Calculated properties

| crystal | system | theory | remark | density of states within about 0.2 eV of the Fermi level [states/eV per atom] | spin polarisation near the Fermi level [%] | largest spin moment on one atom [μB] |
|---|---|---|---|---|---|---|
| MoFePtNi | (100)-cut slab, t ≈ 7 Å, outermost Fe atoms replaced with Ru | r2SCAN | doubtful | 0.930 | -17.18 | 2.780 |